Simulation summary

Compound	Symmetry	Functional	Remark	Result
silver zinc phosphate	I-4, tetragonal	MS0	doubtful	hole effective mass (harmonic mean over directions) 4.385 m0
Pd2PtIn3	P-3m1, trigonal	HSE06	-	frequency of the lowest Γ-point optical mode (negative values denote imaginary frequencies) 46.45 1/cm